scalar-relativistic Hartree-Fock run on isolated neutral P–Sb diatomic system, state: lowest found, energy reference: free atoms (remark: not checked against measurements; the basis may hold a barely bound electron too tightly) finished: E_int at R = 0.4 Å = 2644.9 eV
rev-vdW-DF2 run on CH₃OH* on Si-terminated NiSi₂(111) finished: ΔE_ZPE,ads = 0.05 eV, net Bader charge of the adsorbate = -0.05 e, work function change upon adsorption at one adsorbate per 1.15 nm² = -0.88 eV, top harmonic vibrational frequency of the adsorbed species = 3392 1/cm